First-principles data

amorphous phase of As2Se3, 5 cells, 105 atoms per cell; r²SCAN+rVV10 (remark: a learned potential made the glass); calculated median gap at Γ with tail states 1.40 eV